hybrid DFT (HSE06) gives C on Al's site in amorphous Al3O3N (mean over sites) (remark: this method missed its lab check in oxides; a learned potential made the glass; only 3 of 6 sites gave a value) a vertical defect level above E_v, charge state -1 to 0 of 0.00 eV and an E_CBM − ε_vert(-1→0) of 4.44 eV.
r2SCAN+rVV10 predicts that amorphous ZrO2-Al2O3-HfO2-SiO2 (20.3 mol% HfO2, 19.2 mol% SiO2 and 13 mol% Al2O3, balance ZrO2) (remark: a learned potential made the glass; this method failed its lab check; its conductivities tend to be low) has an Allen–Feldman thermal conductivity κ_AF at 300 K of 0.913 W m-1 K-1 and a heat diffusivity at 300 K of 0.378 mm²/s.